DFT results

The reaction O-H* + AlH3(NMe3) → O-AlH2(NMe3)* + H2 (first ligand exchange) on hydroxylated α-Al2O3(0001) with 15.3 bridging OH per nm² (periodic cell with a 1.37 nm² cross section) was studied in r2SCAN+rVV10, where its length of the new aluminum–oxygen bond in the reaction product equals 1.73 Å.